Simulation summary

| crystal | case | functional | remark | hafnium partial atomic charge (IAO scheme, ground state) [e] |
|---|---|---|---|---|
| amorphous HfO2 on amorphous SiO2 | Hf atom (bonded to 7 O at 2.01 to 2.37 Å; 4.6 Å from the defect's centre; 0.3 Å into the amorphous HfO2 from the interface) at interstitial H (charge +1; 1.3 Å into the amorphous HfO2 from the interface) in a stack | HSE06 | one small model of the interface; includes a wider rearrangement of the stack | 1.64 |